First-principles data

## trigonal ordered In0.5Ga0.5P [P3m1], neutral missing Ga atom (site 2 of 3), 36-atom supercell, referenced to the pure elements
PBE+D3 results
remark: doubtful: it includes the strain energy of another functional's geometry
E_f: 4.43 eV

## trigonal Ga2AlN3 [P3m1], neutral Al-on-Ga antisite defect (site 1 of 4), 48-atom supercell, referenced to the pure elements
PET-OMat-S (machine-learned potential) results
E_f: -1.89 eV